| Crystal | Symmetry | System | Theory | Remark | Result |
|---|---|---|---|---|---|
| a-GaZnO (Ga:Zn = 1:2) | - | O atom (bonded to 2 Ga and 1 Zn; to 3 Ga without the defect; 1.51 Å from the defect) at an O vacancy (charge +2; the missing O was bonded to 1 Ga and 2 Zn; nearest metals Zn at 1.8 Å, Ga at 1.9 Å, Zn at 2.2 Å, Ga at 3.1 Å and Zn at 3.4 Å) | LAK on r²SCAN geometries | such values missed their lab check; a learned potential made the glass; includes a lasting rearrangement of the glass | electric quadrupole coupling constant C_Q of the O-17 nucleus 5.52 MHz |
| amorphous In-Ga-Zn-O (In:Ga:Zn = 1:4:1) | - | Zn atom (bonded to 4 O; 2.31 Å from the defect) at an O vacancy (charge 0; the missing O was bonded to 1 In, 1 Ga and 1 Zn; nearest metals In at 2.3 Å, Zn at 2.3 Å, Ga at 2.6 Å, Ga at 2.6 Å and Zn at 3.2 Å) | LAK on r²SCAN geometries | such values missed their lab check; a learned potential made the glass; it may ionize in a larger cell; includes a lasting rearrangement of the glass; the sign means little, as η is near 1 | ⁶⁷Zn quadrupolar coupling constant C_Q 16.0 MHz |
| the reaction Ir(hfac)(CO)2* → Ir(hfac)(CO)* + CO* on Ir(211) precovered with 7.7 NH per nm² | - | 1.82 nm² cell, hfac: hexafluoroacetylacetonate | harmonic transition-state theory on optB88-vdW//rev-vdW-DF2 | the same calculation in rev-vdW-DF2 missed its lab check on clean surfaces' barriers; an adsorbed state may be short-lived; it may split as it lands; may be too fast, as any rise to the separated fragments isn't counted | 200 °C forward rate constant, log10(k/s⁻¹) 12.9; 300 °C forward rate constant, log10(k/s⁻¹) 13.0; 400 °C forward rate constant, log10(k/s⁻¹) 13.1 |
| Si(NH2)3-NH2 + H3O⁺ acid hydrolysis reaction in water (Si–N cleavage, silicon nitride cluster model) | - | no additional explicit waters, 1 M etchant, associative pathway | r²SCAN-D4/SMD//B3LYP-D4 | this method missed its lab check; with so few waters the separated reactants lie too high, so the etchant seems too reactive | relative Gibbs energy of the pre-reactive complex (25 °C, separated reactants as zero) -101.2 kJ mol⁻¹; G(TS1) − G(separated reactants) for Si–O bond formation with H transfer at 25 °C -47.3 kJ mol⁻¹; G_rel of the intermediate (adduct, 25 °C, separated reactants as reference) -166.9 kJ mol⁻¹; free energy of the second transition state (Si–N bond breaking) relative to the isolated reactants at 25 °C -128.9 kJ mol⁻¹; Gibbs free energy change from the separated reactants to the product complex at 25 °C -157.8 kJ mol⁻¹ |
| a-GaZnO (Ga:Zn = 5:1) | - | Ga atom (with a share of the trapped electrons; neighbours O at 1.83, 1.90 and 1.95 Å; nearest metal Ga at 2.43 Å; 3.82 Å from the defect) at interstitial H (charge -1; as a hydroxyl; nearest metals Ga at 2.4 Å, Ga at 2.5 Å, Ga at 2.8 Å, Ga at 3.0 Å and Ga at 3.2 Å) | r²SCAN | such values missed their lab check; a learned potential made the glass; metals trap two of the electrons; includes a lasting rearrangement of the glass | nuclear quadrupole coupling constant C_Q of ⁷¹Ga -21.9 MHz; electric-field-gradient (EFG) asymmetry η 0.56 |
| reaction Al(N(CH3)2)* + H* → Al* + HN(CH3)2* on Al/Cu-terminated η2-CuAl(001) (axes b < c < a) | - | - | optB88-vdW//rev-vdW-DF2 | this method puts whole depositions too far uphill | reaction energy relative to isolated adsorbed species, without coadsorbate interactions 0.29 eV |
| alpha-alumina | R-3c | gallium-for-aluminum substitution neighboring a lanthanum-for-aluminum substitution, charge +1, spin 1/2, about C1 symmetry, nucleus: Al with 6 O at 1.79 to 2.04 Å, 2.0 Å from the atom with the most spin | PBEsol on HSE06 geometries | the isotropic part lacks core polarization | isotropic hyperfine parameter a for ²⁷Al -10.8 MHz; b(²⁷Al) = (A∥ − A_iso)/2 0.59 MHz |
| gaseous Sb(SiMe3)2 | - | name: bis(trimethylsilyl)antimony | binary-encounter-Bethe (BEB) theory on G0W0 levels//ωB97X-D3(BJ) | not checked against measurements | total electron-impact ionization cross section at 8 eV 0.0575 Å²; total electron-impact ionization cross section at 10 eV 1.32 Å²; total electron-impact ionization cross section at 12 eV 3.23 Å²; total electron-impact ionization cross section at 15 eV 7.07 Å²; total electron-impact ionization cross section at 20 eV 15.1 Å²; total electron-impact ionization cross section at 30 eV 25.3 Å² |
| unpassivated clean GaAs(110) surface | - | reaction H2S(g) → SH* + H* (dissociative adsorption; SH goes to the Ga atom and H to the As atom) at two top atoms that face each other across a trough (bare Ga and bare As), 1.35 nm² surface cell | rev-vdW-DF2//r²SCAN+rVV10 | not checked against measurements | adsorption energy prior to reaction, negative for binding -0.74 eV; reaction energy from separated reactants to product -0.54 eV |
| the reaction Mo((CH3)3CN)2(N(CH3)2)2(NH3)* → Mo((CH3)3CN)2(N(CH3)2)2(NH2)* + H* on Mo/N-terminated β-Mo2N(001) | - | - | optB88-vdW//rev-vdW-DF2 | this method puts whole depositions too far uphill; the program warned about an electronic state | reaction energy relative to isolated adsorbed species, without coadsorbate interactions 0.08 eV |
| extra carbon atom in an interstitial position near the (001) Si/SiO2 boundary (atomistic model 2) | - | 1.3 Å into the Si from interface 1, bonded to 3 Si at charge +1, bonded to 3 Si at charge -2, Fermi level at the VBM of Si, against graphite | r²SCAN | one site in one model; its rebonding leaves an atom further out short of a bond; not checked against measurements | formation energy of the defect with charge q = -2 4.29 eV |
| ZrO2 in the antipolar Pbca structure with a cation-site Ce doping level of 6.25% | - | epitaxially strained to the (001) plane of the polar phase at +3% biaxial strain, in its own lowest-energy orientation, single Zr30Ce2O64 SQS | PBEsol | not checked against measurements | shortest axis of the pseudocubic unit cell 4.921 Å; second-longest pseudocubic lattice parameter 5.229 Å; largest of the three pseudocubic cell lengths 5.432 Å |
| bilayer of α-In2Se3-type Al2Se3 (fourfold side down) on α-In2Se3-type Al2Se3 (fourfold side up) in AcBbA BaAcB stacking | - | site letters run upward through the stack, cations lowercase and anions uppercase | rev-vdW-DF2 | not checked against measurements; sensitive to the choice of valence shells | interlayer distance between facing atomic planes 3.315 Å |
| hydroxylated (-111) surface of monoclinic ZrO2 with 4.5 bridging OH groups per nm² | - | C atom (bonded to 3 H and C; one of 4 alike) of intact adsorbed Zr(NEtMe)4, surface coverage 0.75 nm⁻² | PBEsol ΔSCF on r²SCAN+rVV10 geometries | its lab check passed, but had no case like this; a bond of the surface opens | binding energy Eb of the carbon 1s level with respect to the vacuum level of the surface without adsorbates (calibrated to one measured line) 289.39 eV |
| non-crystalline InGaZnO4 formed by cooling at 3 kelvin per picosecond | - | O atom (bonded to 1 In, 1 Ga and 2 Zn; 2.65 Å from the defect) at an O vacancy with one H 2.4 Å away (charge -1; as H on metal; the missing O was bonded to 2 Ga and 1 Zn; the metals nearest to the vacant site are Zn at 1.4 Å, Ga at 1.4 Å, Ga at 2.0 Å, Zn at 3.4 Å and Zn at 3.7 Å) | HSE06 on r²SCAN geometries | such values missed their lab check; a learned potential made the glass; it may ionize in a larger cell; metals trap two of the electrons, and in HSE06 such forms are almost never as stable as charge +1 | electric quadrupole coupling constant C_Q of the O-17 nucleus -3.56 MHz |
| hydroxylated anatase TiO2(001) surface with a terminal OH density of 4.7 nm⁻² | - | reaction O-H* + O-Ti(OMe)3* → (O)2Ti(OMe)2* + MeOH (later ligand exchange; following O-H* + Ti(OMe)4 → O-Ti(OMe)3* + MeOH; the grafted Ti is bonded to one O and one OH of the surface), 1.28 nm² surface cell | HSE06-D3(BJ)//r²SCAN+rVV10 | r2SCAN+rVV10 missed its lab check on barriers; may be largely strain | reaction barrier 0.85 eV; reverse activation barrier measured from the adsorbed final state 0.05 eV |
| wurtzite GaN | P63mc | B on Ga's site next to In on Ga's site, charge 0, C1 symmetry, atom: the defect's B, with 4 N as neighbours | r²SCAN | the defect has a further local mode, which wasn't calculated | ωE (stiffest axis, all other atoms clamped) 670 1/cm; second-highest vibrational wavenumber from the single-atom partial Hessian (all other atoms frozen) 621 1/cm; lowest principal Einstein frequency of the atom with the rest of the lattice held fixed 594 1/cm |
| gas-phase dissociative ionization e⁻ + TeCl(NEt2) → Te(NEt2) + Cl⁺ + 2 e⁻ | - | - | ωB97M-V//ωB97X-D3(BJ) | not checked against measurements | thermochemical threshold at 0 K 15.72 eV |
| zirconium diboride (ZrB2) | P6/mmm | migration of the oxygen interstitial, highest TS for 2D diffusion in the (001) plane, O coordination: 2 B | r²SCAN | - | energy ħω of the lower of the two O modes transverse to the diffusion path (frozen lattice) 87 meV; energy ħω of the higher of the two O modes transverse to the diffusion path (frozen lattice) 101 meV |
| diffusion of the pair of substitutional W and a vacancy on Al sites along the (211) twin boundary in θ-CuAl2 | - | - | RPBE | not checked against measurements; a lower path may exist | diffusion barrier along [01-1] 1.43 eV; migration barrier in the plane, perpendicular to [01-1] 1.43 eV; migration barrier along the easiest direction, referenced to bulk 0.37 eV; migration barrier in the easiest direction minus the bulk's, plus the segregation energy -0.62 eV |
| Ti-O bond scission in TiF3-OSi(OH)3 (Ti silicate cluster model) by H2O2 in water without O-O bond cleavage | - | with 3 extra explicit water molecules and 1 M etchant, route where the new group first attaches to the metal | r²SCAN-D4/SMD//B3LYP-D4 | this method missed its lab check; the metal has fewer neighbors than in many solids, so may react far more easily than its film; the metal may hold too few waters; ωB97M-V's barriers on metals are below measured ones; forms with a further bridge, which can be much lower, were left out | free energy of activation ΔG_act (25 °C, max. rise from reactants or any prior minimum) 28.1 kJ mol⁻¹; log10 of the pseudo-first-order Eyring rate constant per bond in s⁻¹ at 25 °C and 1 mol/L etchant 7.9 |
| reaction Ru(CH3)Cp(CO)2* + H* → Ru(CH3)(CO)2* + CpH* on Ru(0001) precovered with 10.1 H per nm² | - | surface cell area 1.59 nm² | RPBE//rev-vdW-DF2 | the layer rearranges into a higher form than its reference, and a lower one may exist; the search may have missed a lower arrangement of the layer; the path may rise further; only an estimate, as no saddle converged | activation energy relative to the separately adsorbed reactants 2.75 eV |
| bare Ta(110) | - | reaction WF5* → WF4* + F* (further dissociation; following WF6 → WF5* + F*; the grafted W is bonded to four Ta of the surface), 1.23 nm² cell | r²SCAN+rVV10 | not checked against measurements; its electronic state is in doubt; the starting surface has a lower form | reaction energy -1.17 eV; ΔE to the best-site product found -1.32 eV |
| bixbyite indium oxide | Ia-3 | hafnium-for-indium substitution neighboring a nitrogen-for-oxygen substitution, defect charge 0, In site with CN = 6, host d(In–O) = 2.13–2.23 Å | r²SCAN | such values missed their lab check | initial-state O 1s core-level binding energy shift relative to the pristine crystal for an atom 3.4 Å from the defect center -0.13 eV; initial-state ΔEB(O 1s), defective minus perfect crystal, for a single atom 3.6 Å from the defect centre (lower signed value of 2 site types there) -0.25 eV; initial-state ΔEB(O 1s) w.r.t. perfect crystal (one atom at r = 3.6 Å from defect center, higher-valued of 2 site types at this r) -0.02 eV; initial-state O 1s core-level binding energy shift relative to the pristine crystal for an atom 4.4 Å from the defect center -0.12 eV |